Simulation summary

With SCAN+rVV10, we obtain for a neutral chromium-on-niobium antisite in Nb2Cr3Si (niobium chromium silicide) in P63/mmc (36-atom supercell) a density of states within about 0.4 eV of the Fermi energy of 0.576 states/eV per atom.
With HSE06, we obtain for the (100) surface of Ir4Ni in I4/m (11.9 Å film) a workfunction of 5.02 eV.
With MEAM (force field), we obtain for Mn4CoNi3 in Fmm2 (remark: not the ground state) a bulk modulus B_0 of 161 GPa.
Calculations on Mg2Pd5Al intermetallic in Pbam with vdW-DF2 (remark: doubtful: it includes the strain energy of another functional's geometry) yield a heat of formation of -0.72 eV per atom.
With HSE06, we obtain for K2MnH6 (potassium manganese hydride) in Fm-3m a maximum local spin moment of 2.386 μ_B.
With LDA, we obtain for a lithium sulphide(11-20) slab in P63/mmc (film thickness 5.8 Å) (remark: doubtful: it includes the strain energy of another functional's geometry) a surface energy of 0.58 J/m2.
Calculations on a neutral Si vacancy (site 1 of 2) in Sn3Si4Ge7 in R3 (28-atom cell, from the pure elements) with r²SCAN yield a defect formation enthalpy ΔH_f of 2.88 eV.
With GGA-PBEsol, we obtain for the (100) surface of LaAu6 in C2/c (7.7 Å film) (remark: doubtful) a density of states within about 0.2 eV of the Fermi energy of 0.286 states/eV per atom.
With TM, we obtain for a neutral Li interstitial in Sc2PAs in R-3m (28-atom cell) a density of states within about 0.4 eV of the Fermi energy of 0.154 states/eV per atom.
With HSE06, we obtain for germanium replacing phosphorus in TaPO5 in P4/nmm (substitution level 1/8) a theoretical width of the largest electronic gap close to E_F of 5.344 eV and a theoretical energy gap between occupied and unoccupied states of 0.000 eV.
With HSE06, we obtain for a neutral molybdenum-on-vanadium antisite in V2MoFe intermetallic in P4/mmm (relative to the pure elements, supercell of 32 atoms) (remark: doubtful: it includes the strain energy of another functional's geometry) a defect formation enthalpy ΔH_f of 1.00 eV.
Calculations on a (010) film of HfIn2 intermetallic (thickness ≈ 14 Å, Al substituted for the outermost In) with GGA-PBEsol yield an average nearest-neighbor distance ⟨d_NN⟩ of 2.988 Å, a geometric thickness (center to center of the outermost atoms) of 11.39 Å and a nearest-neighbor distance between a substituted site and the rest of the film of 3.096 Å.
With HSE06, we obtain for La12AgAu2Zn6Al3 in C2 a theoretical band gap E_g of 0.00 eV.
Calculations on Fe2Pt6Ni intermetallic in Fmmm with MACE-MPA-0 (machine-learned potential) yield a bulk modulus B_0 of 232 GPa.
Calculations on a Zr2N2O(100) slab in I4/mmm (film thickness 6.0 Å) with HSE06 yield a theoretical min. direct gap of 3.623 eV.
With MEAM (force field), we obtain for the (100) surface plane of Pd3Cu7 intermetallic in C2/m (film thickness 12.9 Å) a surface energy of 1.69 J/m2.